Simulation summary

- FeGa2Si (P63/mmc), -3.6% biaxial strain in the (0001) plane, other dimensions held: vdW-DF3-opt1 electronic density of states near the Fermi level (within about 0.2 eV) 0.401 states/eV per atom, E(ε) − E(0) 46.87 meV/atom, average of the two in-plane principal stresses (tension taken as positive) -16.34 GPa
- triclinic Al$_{4}$SeS$_{3}$Cl$_{4}$ (P1): rVV10 (remark: doubtful) effective mass of electrons 0.49 m_0
- orthorhombic PbO$_{2}$ (Pnma): DFT (PBEsol) computed band-gap energy 0.0 eV [experiment: PbO2 (β, P42/mnm): optical gap = 1.7 eV]
- tetragonal KGaTe$_{2}$ (I4/mcm): MS-PBEl effective mass of electrons 0.30 m_0
- monoclinic Al$_{8}$C$_{2}$S$_{7}$O (Cm): DFT (PBEsol) formation energy from the elements -0.9 eV atom⁻¹
- cubic ordered Sr$_{0.75}$Ca$_{0.25}$Cl$_{2}$ (Pm-3m): PBEsol+D3 (remark: doubtful: it includes the strain energy of another functional's geometry) E$_{mix}$ (ref. SrCl$_{2}$ and CaCl$_{2}$, both Fm-3m) 5.206 meV/atom
- TiNiCuAl (F-43m), +0.5% biaxial strain in the (001) plane: HSE06 hybrid DFT mean atomic volume 13 Å^3/atom
- rhombohedral Pb$_{2}$CdSn$_{2}$S$_{5}$ (R-3m), -1.5% (0001) biaxial strain: PET-MAD-S 1.6 (machine-learned potential) E(ε) − E(0) 2.776 meV/atom, average of the two in-plane principal stresses (tension taken as positive) -1.212 GPa